Compound; System; Functional; Remark; Core-electron binding energy shift ΔCEBE of In 3d from the In mean in the defect-free film [eV]
amorphous InGaZnO4 of low density (5.53 g/cm³); "In atom (neighbours O at 2.04, 2.05, 2.06, 2.15 and 2.62 Å; nearest metal In at 3.15 Å; 2.63 Å from the defect) at interstitial H (charge +1; as a hydroxyl; nearest metals Zn at 2.3 Å, Ga at 2.5 Å, In at 2.6 Å, Zn at 2.8 Å and In at 2.9 Å)"; HSE06 ΔSCF on r²SCAN geometries; "not checked against measurements; a learned potential made the glass; without the cell's charged background, about 0.2 eV higher per unit of positive charge"; 0.67